DFT results

PBEsol gives Rh8Au (I4/mmm) a density of states N(E) averaged over approximately EF ± 0.2 eV of 1.583 states/eV per atom. WC gives Cu6GaSb (Pmm2) (+6.75% shear strain between [001] and [100]) a density of states N(E) averaged over approximately EF ± 0.2 eV of 0.272 states/eV per atom. r2SCAN+rVV10 predicts that Au₄NiGa (Cmmm) has a density of states N(E) averaged over approximately EF ± 0.2 eV of 0.377 states/eV per atom. PBEsol+SOC predicts that TiAl6 (C2/m) has a density of states N(E) averaged over approximately EF ± 0.2 eV of 0.687 states/eV per atom. HSE12s gives MgLa₃N (Pmmm) ((010) biaxial strain, ε = -1%) a density of states N(E) averaged over approximately EF ± 0.2 eV of 0.867 states/eV per atom, a strain-induced change in total energy of 1.384 meV atom⁻¹ and a mean biaxial stress (tension positive) of -0.751 GPa. LDA predicts that MnPd₂PtNi₄ (P4/mmm) has a density of states N(E) averaged over approximately EF ± 0.2 eV of 1.648 states/eV per atom, a degree of spin polarisation around EF of -14.64 %, a GH of 90.28 GPa, a Hill Young's modulus EH of 238.2 GPa, a C11 of 310.6 GPa and a C12 of 188.0 GPa. r2SCAN gives YRu₂AsP (I4mm) a density of states N(E) averaged over approximately EF ± 0.2 eV of 0.354 states/eV per atom. optB86b-vdW predicts that V₇Ir (I4/mmm) has a density of states N(E) averaged over approximately EF ± 0.2 eV of 0.887 states/eV per atom. SG4 gives ZnPbTe2 (P4/mmm) a density of states N(E) averaged over approximately EF ± 0.2 eV of 0.292 states/eV per atom, a Fermi-surface average of vF of 5.734 10⁵ m/s, a GH of 21.89 GPa, a Hill Young's modulus EH of 57.41 GPa, a C11 of 79.23 GPa and a C12 of 56.37 GPa. SCAN+rVV10 predicts that germanium carbide (P4̄m2) has a density of states N(E) averaged over approximately EF ± 0.2 eV of 0.227 states/eV per atom. r2SCAN+rVV10 gives PtNi₂Ge₄ (R3̄m) a density of states N(E) averaged over approximately EF ± 0.2 eV of 0.314 states/eV per atom. LDA gives Mg2AgAl (P63/mmc) (on the lattice of Mg2CuAl) a density of states N(E) averaged over approximately EF ± 0.2 eV of 0.268 states/eV per atom. LDA gives MnFeCoNi₅ (Amm2) a density of states N(E) averaged over approximately EF ± 0.2 eV of 1.024 states/eV per atom, a degree of spin polarisation around EF of -10.86 % and a highest spin magnetic moment among all atomic sites of 2.983 μ_B. PBEsol+SOC gives Mn₂Zr₂CSi₂ (I4/mmm) a density of states N(E) averaged over approximately EF ± 0.2 eV of 0.621 states/eV per atom, a highest spin magnetic moment among all atomic sites of 0.850 μ_B and a maximum on-site orbital magnetic moment (absolute value) of 0.008 μ_B. r2SCAN predicts that Nb₄Si₃ (I4/mmm) has a density of states N(E) averaged over approximately EF ± 0.2 eV of 0.578 states/eV per atom. BLYP predicts that CaPdPO₆ (P312) (remark: doubtful: the average over energy may be far from the value at the Fermi level itself, and can even change the other way) has a density of states N(E) averaged over approximately EF ± 0.2 eV of 0.728 states/eV per atom.